Q: What does r²SCAN give for Zn2PdMg3Y3 [P-62m, No. 189]?
A: The wavelength (dip in reflectance) is 460 nm and the reflectance (dip in reflectance) is 46 %.

Q: What does r²SCAN give for BaMgPdSn2 [I-4m2]?
A: The wavelength (dip in reflectance) is 410 nm and the reflectance (dip in reflectance) is 35 %.

Q: What does r²SCAN give for IrMg2Sr [Cmcm, No. 63]?
A: The wavelength (dip in reflectance) is 480 nm and the reflectance (dip in reflectance) is 51 %.

Q: What does r²SCAN give for MgZn3 [P63/mmc]?
A: The wavelength (dip in reflectance) is 520 nm and the reflectance (dip in reflectance) is 65 %.

Q: What does r²SCAN give for Al3InPd4 [R3, No. 146]?
A: The wavelength (dip in reflectance) is 550 nm and the reflectance (dip in reflectance) is 47 %.

Task: estimate the r²SCAN result for ZrHfAsP [P6_3mc, No. 186].
Answer: wavelength (dip in reflectance) 400 nm and reflectance (dip in reflectance) 41 %

Q: What does r²SCAN give for Mg2Ni3Si5 [Cmc21]?
A: The wavelength (dip in reflectance) is 560 nm and the reflectance (dip in reflectance) is 51 %.

Q: What does r²SCAN give for NbTa14Ti [Cmmm, No. 65]?
A: The wavelength (dip in reflectance) is 550 nm and the reflectance (dip in reflectance) is 35 %.

Q: What does r2SCAN+U give for SnFeCaSrO6 [F-43m, No. 216]?
A: The wavelength (dip in reflectance) is 580 nm and the reflectance (dip in reflectance) is 5 %.

Task: estimate the r²SCAN result for LaIrZn2 [Cmcm].
Answer: wavelength (dip in reflectance) 440 nm and reflectance (dip in reflectance) 49 %

Task: estimate the r²SCAN result for Ga2ZnAu2 [P-3m1, No. 164].
Answer: wavelength (dip in reflectance) 730 nm and reflectance (dip in reflectance) 60 %

Task: estimate the r²SCAN result for Ga2Sm [P6/mmm, No. 191].
Answer: wavelength (dip in reflectance) 620 nm and reflectance (dip in reflectance) 38 %